| Crystal | Space group | Theory | Result |
|---|---|---|---|
| MnPaNpO6 | C2/c | r2SCAN+U | magnetization 0.62 T |
| tetragonal Au3Ge | I4/mmm | r2SCAN meta-GGA | Fermi-level density of states g(EF) in the presence of SOC 0.25 per eV per atom |